Calculated properties

GeBi2Se4 in R-3m, at 0.5 GPa
functional: r2SCAN+rVV10
lowest zone-centre optic mode frequency (negative when imaginary): 23.97 1/cm

Ga₅In₃P₂As₆ in R3m
functional: r2SCAN+rVV10
hole eff. mass (directional harmonic avg.): 0.126 m_0